| compound | symmetry | case | theory | remark | computed energy band gap [eV] | observed |
|---|---|---|---|---|---|---|
| InGa₅N₅As | P3m1 | - | HSE06 hybrid DFT | - | 0.00 | - |
| TaWN₂ | P6̄m2 | - | r2SCAN meta-GGA | - | 0.00 | - |
| carbon dioxide (CO₂) | Cmce | - | PBE0 | - | 9.22 | - |
| TiHfSn₂S₈ | P2/m | - | BEEF-vdW | - | 0.00 | - |
| Ba₂WCuO₆ | I4/mmm | - | BEEF-vdW | - | 0.00 | - |
| BaTaO₃ | Pm3̄m | in the BaPuO₃ lattice | PBEsol+U | - | 0.00 | - |
| PbCd₂SSe₂ | P3m1 | in the PbGe₂SSe₂ lattice | r2SCANh | - | 0.86 | - |
| TaRu | Cmcm | - | PBEsol+DMFT | - | 0.00 | - |
| PdGe₂ | Cmce | - | r2SCAN+SOC | - | 0.00 | - |
| Ru₃Co₂Al₅ | R3̄m | under 6 GPa pressure | OFR2 | - | 0.00 | - |
| W₃MoO₁₂ | Pmm2 | under 8 GPa pressure | r2SCAN meta-GGA | - | 0.70 | - |
| C₈H₈Br₄ | P2₁/c | under 1.5 GPa pressure | rVV10 | - | 2.97 | - |
| Ba₂Cu₃ | R3̄m | - | r2SCAN meta-GGA | - | 0.00 | - |
| YCrFeCoC | Pmmm | - | r2SCAN meta-GGA | - | 0.00 | - |
| Sr₂ZnF₆ | I4/mmm | - | HSE06 hybrid DFT | - | 6.61 | - |
| BiAsSe₃ | P2₁/m | - | AM05 | - | 0.61 | - |
| CdSc₂O₄ | Fd3̄m | under 4 GPa pressure | HSE06 hybrid DFT | - | 4.59 | - |
| PtPdSe₃S | Cm | - | HSE06+D3(BJ) | doubtful: the cells may differ in a second way, such as a distortion that only some of them made, so their differences needn't come from the stated change | 0.41 | - |
| Heusler GdAg₂In | - | [110]–[001] shear strain: +2.25% | HISS | - | 0.00 | - |
| Pt3Cu2Zn3 | Immm | - | vdW-DF3-opt1 | - | 0.00 | - |
| In₂Ga₂Sb₃As | Pm | - | HSE06 hybrid DFT | - | 0.00 | - |
| Al₂B₄NAs₅ | Cm | - | r2SCAN0 | - | 1.47 | - |
| PbNbS₃ | Pm3̄m | - | PBEsol+DMFT | - | 0.00 | PbNbS3 (tetragonal): band gap 0 eV (a metal, no gap) |
| LaAu | P63/mmc | - | HSE12s+SOC | - | 0.00 | - |